First-principles data

The (001) facet of Ag-Cu compound Ag4Cu (space group Cmcm) (thickness t = 6.0 Å) was studied in HSE06, where its work function Φ equals 4.13 eV.
Within r²SCAN+D3(BJ), an isolated sheet of indium(II) sulfide (space group R-3m) (layer count 3) is found to have a conduction band minimum below the vacuum level of 4.65 eV.
Pb incorporated on the Al sublattice (site 2 of 2) in Al4Zr8CN3 (space group P-3m1) (1 in every 12 substituted) was studied in v2-sregTM, where its density of states within about 0.4 eV of the Fermi energy equals 0.383 states/eV per atom.
Within r2SCAN, Bi incorporated on the Ti sublattice (site 1 of 3) in titanium niobium aluminum nitride Ti3NbAl2N2 (space group P3m1) (1 in every 12 substituted) is found to have a density of states within about 0.4 eV of the Fermi energy of 0.411 states/eV per atom.
Within PBEsol, a neutral Sr vacancy defect in strontium manganese phosphide SrMnP (space group P4/nmm) (calculated in a cell of 24 atoms) is found to have an average outward breathing displacement of the defect's nearest neighbours of -0.004 Å and a maximum atomic displacement in the host lattice of 0.038 Å.
Within PBEsol, a (100)-cut slab of Ag-Al compound AgAl (around 9 Å thick, {110} surface in the parent cubic setting, substitutional Ga on the outermost Al sites) is found to have a work function Φ of 4.29 eV.
Within r²SCAN+rVV10, a neutral Te-on-S antisite (site 3 of 3) in Pd4Te5S3 (space group P3m1) (36-atom cell) is found to have a density of states within about 0.4 eV of the Fermi energy of 0.435 states/eV per atom.
A neutral Al-on-Si antisite in La3AuAl3Si2 (space group P31m) (27-atom cell) was studied in HSE06, where its density of states within about 0.4 eV of the Fermi energy equals 0.352 states/eV per atom.
Hf substituting for Ti (next to 1 Ti, 12 V and 3 Zr) in ZrTi3V8 (space group P3m1) (1 in 9) was studied in r²SCAN+SOC, where its density of states within about 0.4 eV of the Fermi energy equals 1.687 states/eV per atom.
Within LDA, Al incorporated on the Zn sublattice in zinc gallium oxide (space group Imma) (1 in every 4 substituted) (remark: doubtful: it includes the strain energy of another functional's geometry) is found to have a substitution energy of -2.74 eV.
The (100) surface of Co2Pt (space group C2/m) (15.4 Å film) was studied in EAM (force field), where its γ_surf equals 2.78 J m-2.
The (110) facet of Mg-Sc-Rh compound Mg3Sc4Rh (space group P4/mmm) (thickness t = 11.5 Å) was studied in r²SCAN+D3(BJ)-ATM (remark: doubtful: the cells may be in different spin or electronic states, so their differences needn't come from the stated change), where its density of states within about 0.2 eV of the Fermi energy equals 0.795 states/eV per atom and its spin polarization near the Fermi level equals -0.51 %.
Within HSE06, the vanadium titanium oxide V2Ti2O7 (space group C2/m) is found to have a total magnetic moment per atom of 0.36 μB/atom.
Within optB88-vdW, In3Al4As7 (space group Cm) is found to have a calculated maximum bandgap in the neighbourhood of the Fermi energy of 0.575 eV and a calculated gap between the highest occupied and lowest unoccupied levels of 0.575 eV.
the La4SbSe2S(110) surface (space group Imma) (thickness t = 9.1 Å) was studied in PBEsol, where its work function Φ equals 2.80 eV.
Within r²SCAN+rVV10, Mn2GeO4 (space group Pbam) (remark: not the ground state) is found to have a total magnetic moment per atom of 1.43 μB/atom.
The (100) facet of Mn-Ga-Al compound Mn3Ga2Al (space group Cmmm) (thickness t = 7.6 Å) was studied in HSE06 (remark: doubtful), where its density of states within about 0.2 eV of the Fermi energy equals 0.306 states/eV per atom and its spin polarization near the Fermi level equals -32.76 %.
Within r2SCAN, ZrFeH (space group Pmma) is found to have an avg. NN distance r_NN of 1.941 Å and an average nearest-neighbor distance around Zr (CN = 4) of 2.326 Å.
Within PBEsol, the Ag2H2F5(100) surface (space group Immm) (thickness t = 7.1 Å) is found to have a conduction band minimum below the vacuum level of 6.66 eV.
The (100) surface of BaMnRhP2 (space group I-4m2) (5.9 Å film) was studied in PBEsol, where its density of states within about 0.2 eV of the Fermi energy equals 0.705 states/eV per atom, its spin polarization near the Fermi level equals -11.02 % and its maximum site-projected spin moment equals 2.745 μ_B.
the Zr-Ti-Fe-Cu compound Zr2TiFe2Cu (space group I4/mmm) was studied in PBEsol, where its volume per atom equals 14.9 Å^3/atom.
Within r²SCAN+D4, the ordered Hg0.6Zn0.4Te(11-20) surface (space group R3m) (thickness t = 9.0 Å) is found to have an ionization potential of 5.26 eV.
Within HSE06, MgHgSe2 (space group I-42d) is found to have a calculated maximum bandgap in the neighbourhood of the Fermi energy of 1.665 eV and a calculated gap between the highest occupied and lowest unoccupied levels of 1.665 eV.
Within HSE06, the (100) surface of Hf2Rh2In (space group P4/mbm) (11.3 Å film) (remark: doubtful: it includes the strain energy of another functional's geometry) is found to have a γ_surf of 1.80 J m-2.